Calculated properties

crystal; symmetry; functional; average interband dielectric loss factor ε″ over the 800–2500 nm band
trigonal La3PTe2; No. 164; r²SCAN+rVV10; 3.6